Calculated properties

When orthorhombic Ca3InGa in Cmcm is calculated with vdW-DF-cx (remark: doubtful: it includes the strain energy of another functional's geometry), the ΔHf is -0.43 eV per atom.

In experiments on Ca2SiO4 (β (larnite), P21/c), the formation enthalpy is -3.339 eV/atom (298.15 K). We ran LDA on K2NiF4-type dicalcium silicate in I4/mmm (remark: doubtful: it includes the strain energy of another functional's geometry) and found that its ΔHf is -3.31 eV per atom.

We ran r²SCAN on trigonal Sr3Bi2 (tristrontium dibismuthide) in P-3m1 and found that its ΔHf is -1.10 eV per atom.

We ran MS-PBEl on tetragonal Al4P2BiAs in I-4 and found that its ΔHf is -0.42 eV per atom.

We ran r2SCAN+SOC on orthorhombic MgNb2S4 in Pnnm (remark: doubtful: it includes the strain energy of another functional's geometry) and found that its ΔHf is -1.47 eV per atom.

When tetragonal K2HgGeSe4 in I-42m is calculated with HSE06, the ΔHf is -0.80 eV per atom.

We ran MACE-MPA-0+D3(BJ) (machine-learned potential) on an isolated sheet of monoclinic MgPbBr4 in P2/m (1L) and found that its ΔHf is -1.41 eV per atom.

When tetragonal Sc3GeN in P4/mbm is calculated with PBEsol, the ΔHf is -1.29 eV per atom.

We ran PBEsol on monoclinic CaIrO4 in P21/c and found that its ΔHf is -1.50 eV per atom.

When triclinic Sb2SeTe2 in P-1 is calculated with rVV10, the ΔHf is -0.16 eV per atom.

We ran LDA on rhombohedral BaSrPdAl in R3m (remark: doubtful: it includes the strain energy of another functional's geometry) and found that its ΔHf is -0.43 eV per atom.

When FrAgSnCl2F4 in C2 is calculated with r2SCAN+SOC, the ΔHf is -2.12 eV per atom.